Simulation summary

Be2Zn2S3Se [Pm] / PET-OMat-S (machine-learned potential) / frequency of the lowest Γ-point optical mode (negative values denote imaginary frequencies) 61.11 cm⁻¹
Ga4AlPSb4 [R3m] / GGA-PBEsol / ΔE_f -0.13 eV/atom
FeRh [Pmma] / GGA-PBEsol (remark: not the ground state) / density ρ 10.87 g/cm3 / average nearest-neighbor distance 2.531 Å / length of lattice vector a 4.136 Å / unit cell dimension b 2.628 Å / unit cell dimension c 4.461 Å / mean distance between the iron site and the 12 closest atoms 2.573 Å
Zr3S5Se [Cm] / r2SCAN+D3(BJ) / frequency of the lowest Γ-point optical mode (negative values denote imaginary frequencies) 61.48 cm⁻¹